{"formula": "double perovskite barium holmium niobate", "xc": "r²SCAN shifted to the HSE06 gap", "remark": "4f levels left out", "n(0)": 2.06, "ε∞": 4.23, "n(589 nm)": 2.10, "constringence": 31, "optical absorption edge at 1 μm⁻¹ (direct transitions only) [eV]": 4.72, "calculated absorption edge offset above Eg [eV]": 0.22}
{"formula": "monoclinic Au₃Pt₂Mg₄", "sg": "C2/m", "xc": "r²SCAN", "interband part of Im ε(ω) at a photon energy of 3 eV": 9.2, "interband part of Im ε(ω) at a photon energy of 5 eV": 4.6}